Calculated properties

- hcp Cd: DFT (PBEsol) bulk modulus 57 GPa; vs measured: bulk modulus 46.74 GPa (hexagonal close-packed)
- orthorhombic Ni4CoSi10 in Immm: DFT (PBEsol) bulk modulus 163 GPa
- orthorhombic PbSiGe2 in Pmm2, constrained to the SnSiGe2 lattice: DFT-LDA bulk modulus 73 GPa
- cubic TaC in F-43m: revPBE bulk modulus 221 GPa; vs measured: TaC (Fm-3m): bulk modulus 330 GPa (298 K, isothermal)
- rhombohedral Mg2AsCl in R3m: MACE-MPA-0 (machine-learned potential) (remark: doubtful: it relaxed to a cell whose proportions differ from the given one's by over 8%) bulk modulus 33 GPa
- YScAl2N4 in R-3m: PET-MAD-S 1.6 (machine-learned potential) bulk modulus 202 GPa
- rhombohedral AlB4N4P in R3m: PET-OMat-S (machine-learned potential) bulk modulus 246 GPa
- L12 Ni3Fe in Pm-3m: DFT (PBE) bulk modulus 194 GPa
- Sn3SSe2 in Immm: PET-MAD-S 1.6 (machine-learned potential) bulk modulus 51 GPa
- rhombohedral FeRuAl2O6 in R3: PET-OMat-S (machine-learned potential) bulk modulus 180 GPa
- Mo3C2Si in P63/mmc: DFT (PBEsol) bulk modulus 267 GPa
- rhombohedral GaInSc2Se6 in R3: SevenNet-l3i5 (machine-learned potential) bulk modulus 36 GPa
- tetragonal ZrSiSe in P4/nmm: DFT (PBE) bulk modulus 100 GPa; vs measured: bulk modulus 80 GPa (tetragonal P4/nmm, 298 K, Birch-Murnaghan fit, B0' = 16, high-pressure synchrotron XRD)
- cubic Al2Mg in Fd-3m: PET-OMAD-S (machine-learned potential) bulk modulus 64 GPa
- hexagonal ordered Hg0.5Zn0.5S in P63mc, constrained to the HgZnSe2 lattice: Stillinger-Weber (force field) bulk modulus 54 GPa
- LaTl3 in Pm-3m, on the lattice of LaIn3: PET-OMat-S (machine-learned potential) bulk modulus 59 GPa
- As in Pm-3m: DFT (PBEsol) bulk modulus 89 GPa; vs measured: As (R-3m): bulk modulus 59 GPa
- orthorhombic Al8CuRh2Co in Cmmm: MACE-MPA-0 (machine-learned potential) bulk modulus 125 GPa
- TiPt2Pd in P4mm: MACE-MPA-0 (machine-learned potential) bulk modulus 205 GPa
- YInB2N4 in R3m: PET-OMAD-S+D3(BJ) (machine-learned potential) bulk modulus 89 GPa
- hexagonal diamond Sn: DFT (PBEsol) bulk modulus 42 GPa; vs measured: Sn (I41/amd): bulk modulus 53 GPa
- trigonal GaSrGeH in P3m1: DFT (PBEsol) bulk modulus 53 GPa
- rhombohedral AgNi2Co2 in R-3m: PET-OMat-S (machine-learned potential) bulk modulus 163 GPa
- SmNiFeSn2 in I-4m2: MACE-MPA-0 (machine-learned potential) bulk modulus 77 GPa
- AuCd3 in Pm-3m: DFT (PBEsol) (remark: doubtful) bulk modulus 88 GPa
- Ta4NbC5 in P-6m2: r2SCAN meta-GGA bulk modulus 300 GPa
- orthorhombic Ti2N2ClBr in Pmm2: MACE-MPA-0+D3(BJ) (machine-learned potential) bulk modulus 46 GPa
- hexagonal SnNaP in P63mc: r2SCAN meta-GGA bulk modulus 34 GPa
- trigonal In2LuScO6 in P-3m1: MACE-MPA-0 (machine-learned potential) bulk modulus 154 GPa
- monoclinic Al6PAs5 in Cm: GFN1-xTB (tight binding) bulk modulus 68 GPa
- hexagonal RuTa3C2 in P63/mmc: MACE-MPA-0 (machine-learned potential) bulk modulus 253 GPa
- monoclinic Pd2PtHfGe2 in P2/m: PET-OMAD-S (machine-learned potential) bulk modulus 153 GPa